DFT results

Cs3AlBi2 (space group Ibam)
functional: r²SCAN+rVV10
electrons per atom (filled shells, Cs 5p): 6.0
band centre from the valence band top (filled shells, Cs 5p): -9.92 eV
electrons per atom (filled shells, Al 3p): 1.9
electrons per atom (filled shells, Bi 6s): 1.7
band centre from the valence band top (filled shells, Bi 6s): -10.01 eV
electrons per atom (filled shells, Bi 6p): 4.2

rhombohedral BaHg(SeO3)2 (space group R-3)
functional: DFT-r2SCAN
electrons per atom (filled shells, Ba 5p): 6.0
band centre from the valence band top (filled shells, Ba 5p): -10.96 eV
electrons per atom (filled shells, Hg 5d): 9.9
band centre from the valence band top (filled shells, Hg 5d): -4.97 eV
electrons per atom (filled shells, Se 4p): 2.2
band centre from the valence band top (filled shells, Se 4p): -4.88 eV

cubic ScNiCuGa (space group F-43m)
functional: DFT-r2SCAN
electrons per atom (filled shells, Ga 4s): 1.2
band centre from the Fermi level (filled shells, Ga 4s): -7.18 eV
electrons per atom (filled shells, Ga 4p): 2.9
band centre from the Fermi level (filled shells, Ga 4p): -3.15 eV

hexagonal La6GaSb2 (space group P-62m)
functional: r²SCAN+rVV10
electrons per atom (filled shells, Ga 4p): 2.2
band centre from the Fermi level (filled shells, Ga 4p): -1.21 eV
electrons per atom (filled shells, Sb 5s): 1.5
band centre from the Fermi level (filled shells, Sb 5s): -9.39 eV
electrons per atom (filled shells, Sb 5p): 3.7
band centre from the Fermi level (filled shells, Sb 5p): -2.72 eV

tetragonal Ba5BiAs2 (space group I4/mcm)
functional: r²SCAN+rVV10
electrons per atom (filled shells, As 4s): 1.8
band centre from the Fermi level (filled shells, As 4s): -10.02 eV
electrons per atom (filled shells, As 4p): 5.0
band centre from the Fermi level (filled shells, As 4p): -2.11 eV

monoclinic Cr2Ni3Pt4 (space group C2/m)
functional: DFT-r2SCAN
electrons per atom (filled shells, Cr 3d): 5.0
band centre from the Fermi level (filled shells, Cr 3d): -2.18 eV
electrons per atom (filled shells, Ni 3d): 8.8
band centre from the Fermi level (filled shells, Ni 3d): -1.75 eV
electrons per atom (filled shells, Pt 5d): 8.9
band centre from the Fermi level (filled shells, Pt 5d): -3.90 eV

monoclinic Li3Eu2NbN4 (space group C2/c)
functional: DFT-r2SCAN
electrons per atom (filled shells, N 2p): 4.2
band centre from the valence band top (filled shells, N 2p): -3.82 eV

Sr2AlSi (space group P21/m)
functional: DFT-r2SCAN
electrons per atom (filled shells, Al 3p): 2.8
band centre from the Fermi level (filled shells, Al 3p): -1.50 eV
electrons per atom (filled shells, Si 3p): 3.7
band centre from the Fermi level (filled shells, Si 3p): -1.85 eV

orthorhombic LiB15 (space group Imma)
functional: DFT-r2SCAN
electrons per atom (filled shells, B 2p): 2.4
band centre from the Fermi level (filled shells, B 2p): -4.93 eV

BaPdCuSn2 (space group I-4m2)
functional: DFT-r2SCAN
electrons per atom (filled shells, Ba 5p): 6.0
band centre from the Fermi level (filled shells, Ba 5p): -13.48 eV
electrons per atom (filled shells, Pd 4d): 9.4
band centre from the Fermi level (filled shells, Pd 4d): -3.04 eV
electrons per atom (filled shells, Cu 3d): 9.8
band centre from the Fermi level (filled shells, Cu 3d): -2.93 eV

monoclinic Na3Al(HPO4)(PO4)(OH) (space group C2/m)
functional: DFT-r2SCAN
electrons per atom (filled shells, Al 3p): 0.7
band centre from the valence band top (filled shells, Al 3p): -5.30 eV
electrons per atom (filled shells, H 1s): 0.3
band centre from the valence band top (filled shells, H 1s): -7.19 eV
electrons per atom (filled shells, P 3p): 1.1
band centre from the valence band top (filled shells, P 3p): -5.15 eV

NaGeH (space group P21/m)
functional: DFT-r2SCAN
electrons per atom (filled shells, Ge 4s): 1.5
band centre from the valence band top (filled shells, Ge 4s): -8.39 eV
electrons per atom (filled shells, Ge 4p): 3.0
band centre from the valence band top (filled shells, Ge 4p): -3.04 eV
electrons per atom (filled shells, H 1s): 1.2
band centre from the valence band top (filled shells, H 1s): -6.03 eV

tetragonal Co2NiInC (space group P4/mmm)
functional: DFT-r2SCAN
electrons per atom (filled shells, Co 3d): 7.8
band centre from the Fermi level (filled shells, Co 3d): -2.24 eV
electrons per atom (filled shells, Ni 3d): 8.7
band centre from the Fermi level (filled shells, Ni 3d): -2.42 eV
electrons per atom (filled shells, In 5s): 1.2
band centre from the Fermi level (filled shells, In 5s): -7.17 eV

monoclinic Ba3Sr5MnTi7O24 (space group Cm)
functional: r²SCAN+U
electrons per atom (filled shells, O 2p): 5.1
band centre from the valence band top (filled shells, O 2p): -2.21 eV

orthorhombic BaCuBi3 (space group Pmn2_1)
functional: r²SCAN+rVV10
electrons per atom (filled shells, Ba 5p): 6.0
band centre from the Fermi level (filled shells, Ba 5p): -14.01 eV
electrons per atom (filled shells, Cu 3d): 9.8
band centre from the Fermi level (filled shells, Cu 3d): -3.24 eV
electrons per atom (filled shells, Bi 6s): 1.9
band centre from the Fermi level (filled shells, Bi 6s): -10.92 eV

monoclinic V2OF4 (space group C2/c)
functional: r²SCAN+U
electrons per atom (filled shells, V 3d): 3.1
band centre from the valence band top (filled shells, V 3d): -2.28 eV
electrons per atom (filled shells, O 2p): 4.7
band centre from the valence band top (filled shells, O 2p): -4.22 eV
electrons per atom (filled shells, F 2p): 5.6
band centre from the valence band top (filled shells, F 2p): -5.84 eV

cubic TiCuAgZn (space group F-43m)
functional: DFT-r2SCAN
electrons per atom (filled shells, Zn 3d): 10
band centre from the Fermi level (filled shells, Zn 3d): -7.37 eV

orthorhombic Sr3TaAs3O (space group Pnma)
functional: r²SCAN+rVV10
electrons per atom (filled shells, Ta 5d): 3.5
band centre from the valence band top (filled shells, Ta 5d): -2.72 eV
electrons per atom (filled shells, As 4s): 1.7
band centre from the valence band top (filled shells, As 4s): -9.56 eV
electrons per atom (filled shells, As 4p): 4.5
band centre from the valence band top (filled shells, As 4p): -1.39 eV

rhombohedral Mg2Pt3Ge (space group R-3m)
functional: DFT-r2SCAN
electrons per atom (filled shells, Pt 5d): 9.2
band centre from the Fermi level (filled shells, Pt 5d): -3.84 eV
electrons per atom (filled shells, Ge 4s): 1.5
band centre from the Fermi level (filled shells, Ge 4s): -10.02 eV
electrons per atom (filled shells, Ge 4p): 3.1
band centre from the Fermi level (filled shells, Ge 4p): -4.93 eV

orthorhombic Nb2PdSn (space group Immm)
functional: DFT-r2SCAN
electrons per atom (filled shells, Nb 4d): 4.3
band centre from the Fermi level (filled shells, Nb 4d): -2.05 eV
electrons per atom (filled shells, Pd 4d): 9.2
band centre from the Fermi level (filled shells, Pd 4d): -3.61 eV
electrons per atom (filled shells, Sn 5s): 1.2
band centre from the Fermi level (filled shells, Sn 5s): -8.37 eV

monoclinic KCuCdS2 (space group P2/c)
functional: r²SCAN+rVV10
electrons per atom (filled shells, K 3p): 6.0
band centre from the valence band top (filled shells, K 3p): -13.40 eV
electrons per atom (filled shells, Cu 3d): 9.7
band centre from the valence band top (filled shells, Cu 3d): -1.65 eV
electrons per atom (filled shells, Cd 4d): 10
band centre from the valence band top (filled shells, Cd 4d): -8.08 eV

C3H7N9O (space group P21/c)
functional: r²SCAN+rVV10
electrons per atom (filled shells, N 2p): 3.5
band centre from the valence band top (filled shells, N 2p): -4.96 eV

CsRbNaBi (space group P63mc)
functional: r²SCAN+rVV10
electrons per atom (filled shells, Cs 5p): 6.0
band centre from the valence band top (filled shells, Cs 5p): -9.61 eV
electrons per atom (filled shells, Rb 4p): 6.0
band centre from the valence band top (filled shells, Rb 4p): -12.36 eV
electrons per atom (filled shells, Bi 6s): 1.8
band centre from the valence band top (filled shells, Bi 6s): -9.02 eV

tetragonal LaSc2Cu (space group P4/mmm)
functional: DFT-r2SCAN
electrons per atom (filled shells, La 5d): 2.7
band centre from the Fermi level (filled shells, La 5d): -0.98 eV
electrons per atom (filled shells, La 4f): 0.1
band centre from the Fermi level (filled shells, La 4f): -0.53 eV
electrons per atom (filled shells, Sc 3d): 1.8
band centre from the Fermi level (filled shells, Sc 3d): -1.35 eV